Calculated properties

formula; symmetry; functional; bulk modulus B_0 [GPa]
BaAu2Zn2; I4/mmm, no. 139; DFT-r2SCAN; 63
alpha-Gd2NCl3; -; DFT-r2SCAN; 63